First-principles data

Within PET-OMAD-S (machine-learned potential), Al5 As5 In1 P1 [Pmm2] (at 8 GPa) is found to have a lattice thermal conductivity at 300 K, averaged over x, y and z of 11.08 W m⁻¹ K⁻¹ and a mean κ_lat of the monoisotopic crystal at T = 300 K of 11.08 W m⁻¹ K⁻¹.